First-principles data

compound	space group	case	functional	density of states within about 0.2 eV of the Fermi energy [states/eV per atom]
tetragonal Hg₂SnS₂Te	I4/mmm, #139	at 3 GPa	LAK	0.256
tetragonal CdMgSTe	I4̄m2, #119	-	hybrid DFT (HSE06)	0.025